Calculated properties

[PET-MAD-S 1.6+D3(BJ) (machine-learned potential)] HfZrTi2O8 (Pm) (remark: doubtful: the cell and its end members may not have kept one structure): mixing energy relative to ZrTiO₄ and HfTiO₄ in the Pmn21 structure = 0.462 meV/atom